crystal  symmetry  system  lab value  method  remark  result
CuAu3  Pm-3m  -  a = 3.985 Å (cP4)  r2SCAN  -  lattice constant a 4.010 Å
h-BN-like GaN with 8.33% B substitution on the cation sublattice, layers constrained to be planar  -  clamped to the wurtzite phase's (0001) plane at -2% biaxial strain, one quasi-random Ga44B4N48 cell  -  PBEsol  not checked against measurements  lattice constant a 3.067 Å; lattice constant c 5.767 Å